crystal  space group  system  method  remark  result
Cr adatom on freestanding pristine 1H-MoS₂ monolayer, biaxially stretched by 4%  -  -  HSE06+rVV10 on r2SCAN+rVV10 geometries  the same calculation in r2SCAN+rVV10 missed its lab check  Eb at the lowest-energy site, relative to the free atom (positive = bound) 1.88 eV; penetration transition-state energy vs. free atom 0.06 eV
gaseous IO  -  name: iodine monoxide  G0W0@ωB97X-D3(BJ)//ωB97X-D3(BJ)  not checked against measurements  negative of the energy of occupied level 7 relative to vacuum, counted from the highest, degenerate levels grouped 13.9 eV; negative of the energy of occupied level 8 relative to vacuum, counted from the highest, degenerate levels grouped 14.4 eV; negative of the energy of occupied level 9 relative to vacuum, counted from the highest, degenerate levels grouped 21.2 eV; negative of the energy of occupied level 10 relative to vacuum, counted from the highest, degenerate levels grouped 21.9 eV; negative of the energy of occupied level 11 relative to vacuum, counted from the highest, degenerate levels grouped 29.4 eV; negative of the energy of occupied level 12 relative to vacuum, counted from the highest, degenerate levels grouped 30.8 eV
bixbyite diindium trioxide  No. 206  Al_In–Al_In, charge +1, spin 1/2, on the In site with 6 O at a mean 2.18 Å and the In site with 6 O at a mean 2.19 Å, about C1 symmetry, nucleus: In with 6 O at 2.13 to 2.25 Å, 3.88 Å from the atom with the most spin  HSE06 hybrid DFT  -  quadrupolar coupling constant CQ of ¹¹⁵In -94.4 MHz; asymmetry parameter η 0.22; spin density integrated over the atom's Voronoi cell 0.000 electrons; s-orbital spin population in the atom's PAW sphere -0.002 electrons; Nd↑ − Nd↓ in the atom's PAW sphere 0.002 electrons
cubic Sc2O3  Ia-3  Mg on Sc's site next to a vacancy of O, in its lowest form at each charge  DD-r2SCAN  not checked against measurements  Ω_rel for q = +1 with EF at the valence-band maximum -0.4 Å³; relaxation volume of the defect with charge +1, electron chemical potential at the CBM 0.9 Å³; lowest (most negative or least positive) strain derivative of the formation energy among defect orientations, (001) biaxial tension, charge state +1, Fermi level at the valence band maximum -2 meV/%; largest (most positive) strain derivative of the formation energy among defect orientations, (001) biaxial tension, charge state +1, Fermi level at the valence band maximum 12 meV/%; minimum ∂E_form/∂ε over orientations, uniaxial tension along [110] with lateral relaxation, charge state +1, Fermi level at Ev -27 meV/%; max. dE_f/dε over orientations (uniaxial stress ∥ [110], tensile ε > 0, q = +1, EF = E_VBM) 33 meV/%
bare hexagonal La₂O₃(0001)  -  ordered monolayer of the amine C8H19N (R-NH2 → RNH2*, R = octyl), 4.99 molecules per square nanometre, with 2 in the computational cell  BEEF-vdW on rev-vdW-DF2 geometries  this kind of calculation missed its lab check; such changes were mostly too negative  change in work function after coating, taken as the vacuum-level step with band bending neglected -1.41 eV
gaseous Mo(CO)4(py)⁺  -  doublet, cation of: tetracarbonyl(pyridine)molybdenum  ωB97X-D3(BJ)  -  maximum C-Mo-N angle 172 deg
F at the Σ = 9 (221)[11̄0] symmetric tilt grain boundary in fcc Ir  -  on Ir sites, solute coverage 4.51 atoms/nm²  r2SCAN + Landauer transport  this method missed its lab check on pure metals' clean boundaries; the solute changed the boundary's structure; may not be converged  change in specific resistance relative to the clean grain boundary 0.196 fΩ m²; specific resistance (resistance × area) 0.830 fΩ m²; mean probability of electron backscattering at the interface 61.9 %; area-normalized Landauer conductance 0.7452 ×10¹⁵ S/m²
silicon carbodiimide nitride  No. 41  Ba_Si  HSE06 hybrid DFT  this charge state isn't settled  minimum Ba–N interatomic distance in charge state +2 2.59 Å; off-center distance of the Ba dopant, charge state +2 1.64 Å; minimum Ba–N interatomic distance in charge state +1 2.59 Å; off-center distance of the Ba dopant, charge state +1 1.61 Å; minimum Ba–N interatomic distance in charge state 0 2.64 Å; off-center distance of the Ba dopant, charge state 0 1.67 Å
α-quartz germanium(IV) oxide  No. 152  Sᵢ migration, path: the lowest for long-range travel along one line, charge 0  HSE06 hybrid DFT  not checked against measurements  Em 1.19 eV
osmium monosilicide  No. 221  free-standing 1.18 nm diameter [110] nanowire, 36 atoms per unit cell, composition Os₁₈Si₁₈  r2SCAN meta-GGA  -  N_broken/N_bulk for bonds no longer than 3.05 Å in the ideal cut 22 %; share of atoms with fewer nearest neighbours than in the bulk (ideal cut) 67 %
Pt(111) (clean surface)  -  O atom (in CO; bonded to C; one of 2 alike) of the adsorbed product of the step W(CO)5* → W(CO)4* + CO* (earlier: W(CO)6 dissociates at its bond to CO), at a coverage of 0.94/nm²  PBEsol ΔSCF on r2SCAN+rVV10 geometries  its lab check passed, but had no case like this; the program warned about the relaxation's electronic state; the product may have lower forms  O 1s binding energy (referenced to the Fermi level, calibrated to one measured line) 530.49 eV
B adatom on Ni(111)  -  -  RPBE  the same calculation in r2SCAN+rVV10 missed its lab check on barriers  minimum activation energy for surface diffusion by hopping 0.194 eV
RuCp2 adsorbed on fluorinated α-Al2O3(0001), with 5.1 terminal F and 5.1 bridging F per nm²  -  non-dissociative adsorption, θ = 0.73 nm⁻²  r2SCAN+rVV10  a bond of the surface opens  E_def(surface) 3.73 eV; adsorbate distortion energy 0.57 eV; interaction energy between the distorted adsorbate and distorted surface -5.52 eV; Ec^nl contribution to E_ads -0.73 eV
encounter complex in the gas-phase protolytic reaction of RuF₅ with HI yielding RuF₄I and HF  -  quartet electronic state  ωB97X-D3(BJ)  -  entropy minus the summed entropies of the isolated reactants, all at 1 bar and 298 K -126.4 J/(mol K); total Hirshfeld charge of the reactant 1 fragment -0.34 e; fragment spin population of reactant 1 3.01
In-Ga-Zn oxide (amorphous, 2:3:1 metal atomic ratio)  -  O atom (bonded to 2 In and 2 Zn; 3.26 Å from the defect) at interstitial H (charge -1; as a hydroxyl; nearest metals Zn at 2.4 Å, In at 2.5 Å, In at 2.5 Å, Ga at 2.7 Å and Ga at 2.7 Å)  r2SCAN meta-GGA  such values missed their lab check; a learned potential made the glass; metals trap two of the electrons, and in HSE06 such forms are almost never as stable as charge +1  ¹⁷O quadrupolar coupling constant C_Q -2.06 MHz; electric field gradient asymmetry parameter 0.67
2H-MoS₂ (P63/mmc) containing 2.3×10²¹ cm⁻³ substitutional F_S defects (6.25% of S sites)  -  bulk, supercell with neutral dopants, fixed undoped r2SCAN+rVV10 lattice, Wyckoff site symmetry m, spin-orbit coupling omitted  r2SCAN on r2SCAN+rVV10 geometries  not checked against measurements; another form is close in energy, and other methods may prefer it  magnetic moment per impurity atom 1 μB; μ(F) 0.05 μB; spin magnetic moment on the atoms coordinating F 0.91 μB